We ran r2SCAN+rVV10 on a free-standing (100) film of 5 cation layers cut from cubic (Fm-3m) ZrO2 (bare, held to its symmetry) (remark: not checked against measurements; keeps its phase only while its symmetry is held) and found that its tensile surface stress along the 5.08 Å in-plane lattice vector (compression negative) is 3.30 N/m, its diagonal component of the surface stress tensor perpendicular to the 5.08 Å lattice vector (tension taken as positive) is 3.30 N/m and its absolute value of the shear surface stress τxy with x parallel to the 5.08 Å lattice vector is 6.02 N/m.